{"formula": "TiPtSiGe", "sg": "Pmn2_1", "case": "(100) surface, 5.5 Å thick film", "xc": "LDA", "density of states within about 0.2 eV of the Fermi energy [states/eV per atom]": 0.845}
{"formula": "B2 CoGa", "sg": "Pm-3m", "case": "Cu replacing Ga (CuGa), site fraction 1/16", "xc": "PBE", "density of states within about 0.4 eV of the Fermi energy [states/eV per atom]": 0.592}